DFT results

HSE06 ΔSCF run on monoclinic HfO₂(001)/amorphous SiO₂ stack, O atom (bonded to 4 Hf at 2.11 to 2.19 Å; 3.1 Å from the defect's centre; 2.7 Å into the monoclinic HfO2 from the interface) at an O vacancy (charge -2; 3.5 Å into the monoclinic HfO2 from the interface) in a stack (remark: atoms' shifts narrowly missed their lab check; one small model of the interface) finished: E_B(O 1s) − mean E_B(O 1s, interior of defect-free monoclinic HfO₂) = -0.13 eV